Simulation summary

When GdTeSe2O [P4/nmm] (+2.4% shear strain between [100] and [001]) is calculated with GGA-PBEsol, the net magnetization is 1.40 μB per atom.